Computed values

InAl2P3 [Cc] was studied in DFT-r2SCAN, where its highest principal lattice thermal conductivity (LTC) at 300 K from an r2SCAN phonon BTE calculation equals 26.09 W/mK.

Within DFT-r2SCAN, Pt3Ag4 [R-3m] is found to have a compression modulus of 169 GPa.

SrCaSn [Pnma] was studied in G0W0@r2SCAN, where its offset of the lowest direct bandgap above the fundamental bandgap in one-shot GW before excitonic corrections equals 0.00 eV.

Within Meep, on r2SCAN+rVV10 with the gap of HSE06, Rb2Bi4Se7 [P2_1/m] is found to have a wire-grid polarizer extinction ratio at 193 nm of 3.5 dB and a WGP transmittance at 193 nm of 16 %.

Within BSE on r2SCAN, Be2Ge2AsP3 [C2] is found to have a Be K-edge linear dichroism of 1.47 Mb and a redshift of the first beryllium K-edge peak from the conduction band onset by the Bethe-Salpeter equation of -2.5 eV.

Within DFT-r2SCAN, Ca2C [P4/mmm] is found to have a compression modulus of 29 GPa.

TlMn2S4 [P2/m] was studied in Boltzmann equation in the hybrid HSE06 (remark: without scattering by electrons or spins, k-mesh untested; metallic, and in good metals electrons carry most of the heat; the lattice part leaves out scattering by electrons, so may be too high), where its HSE06 Boltzmann-transport lattice thermal conductivity anisotropy (highest/lowest direction) at 300 K equals 14.63, its κL along the lowest-κ direction at 300 K (HSE06, BTE) equals 0.25 W/mK, its direction-averaged lattice thermal conductivity κ_lat at 300 K from the HSE06 phonon BTE equals 1.85 W/mK and its directionally averaged HSE06 κL at 300 K with 50 nm grains equals 1.6 W/mK.

Within r2SCAN+rVV10, Mg2CdO3 [P-3m1] is found to have a density of 5.53 g/cm³, a signed distance to the hull of all other phases (positive above) of 53 meV atom⁻¹ and a cohesive energy of the solid of 4.65 eV/atom.

Hf2CS MAX phase was studied in phonons alone in r2SCAN, at 300 K, where its electron mean free path λ at 300 K (r2SCAN) equals 22.1 nm.

a (2 1 1)-oriented cadmium tin diphosphide chalcopyrite surface was studied in r2SCAN+rVV10, where its surface energy σ equals 0.86 J/m^2.

Within DFT-r2SCAN, Ti4SnO10 [P-1] is found to have a shear elastic modulus of 103 GPa and a Young modulus of 264 GPa.

a (0 1 0)-oriented Ag2ZnGeSe2S2 surface [Pmn2_1] was studied in DFT-r2SCAN, where its ionization potential (IP) equals 5.41 eV.

Mg2CdBi2 [P3m1] was studied in r2SCAN+rVV10, where its shear elastic modulus equals 15 GPa and its Young modulus equals 41 GPa.

Within MPB, on r2SCAN with the gap of HSE06, TiSnO4 [Cmmm] is found to have a lower wavelength bound of a waveguide's anomalous-dispersion regime of 643 nm.

cubic Laves phase LuAl2 [Fd-3m] was studied in anisotropic Eliashberg theory in r2SCAN, where its Tc within anisotropic Migdal-Eliashberg theory at the r2SCAN level equals 0.1 K. As measured, it has a superconducting temperature of 1.02 K (C15 (Cu2Mg type)).

Within r2SCAN+D4, SbAs3Te6 [P2_1/m] is found to have a compression modulus of 23 GPa.

Ti8O13 [R-3] was studied in r2SCAN+rVV10, where its cell volume per atom equals 11.4 A^3/atom.

a (1 3 0)-oriented NbW3Mo2 surface [Imma] was studied in DFT-r2SCAN, where its surface energy σ equals 3.38 J/m^2.

Within optB86b-vdW, ScInTe3 [R3m] is found to have a density of 5.49 g/cm³ and a signed distance to the hull of all other phases (positive above) of 16 meV atom⁻¹.

a (1 1 -1)-oriented Cu2ZnSiTe3S surface [Cm] was studied in r2SCAN+rVV10, where its surface energy σ equals 0.56 J/m^2.

Within DFT-r2SCAN, a (2 1 0)-oriented HfNb2Mo surface [Fm-3m] is found to have a surface energy σ of 2.27 J/m^2.

Within DFT-r2SCAN, YZr4N6 [C2/m] is found to have a density of 6.05 g/cm³, a signed distance to the hull of all other phases (positive above) of 120 meV atom⁻¹, a cohesive energy of the solid of 6.85 eV/atom and a density of states at the Fermi level of 0.18 per eV per atom.

Within DFT-HSE06, tetrafluorobenzene [P2_1/c] is found to have a calculated VBM–CBM gap of 5.34 eV.

LaMoO3 [Pnma] (temperature: 300) was studied in Boltzmann equation in r2SCAN+U, where its average phonon linewidth-to-frequency ratio at 300 K from the Boltzmann transport equation with r2SCAN+U equals 2.20 % and its κC/(κP + κC) at T = 300 K (r2SCAN+U phonon BTE) equals 7.11 %.